Simulation summary

| Formula | Case | Functional | Remark | Arrhenius activation energy for product desorption into the gas phase at 250 °C [eV] | log10 of the desorption rate constant of the gaseous product in s⁻¹ at 250 °C |
|---|---|---|---|---|---|
| amorphous HfO2 with 6.7 OH per nm² | reaction C6H5S* + H2O → PhSH + OH* at a full inhibitor layer of benzenethiol (bound by PhSH + OH* → C6H5S* + H2O; 4.2 per nm²), 1.19 nm² cell, gas at 10 Pa | transition-state theory on optB88-vdW//r²SCAN+rVV10 | r2SCAN+rVV10 missed its lab check on layers' densities and losses; one patch of a glass that a learned potential made; with estimated vibrations | 0.85 | 8.7 |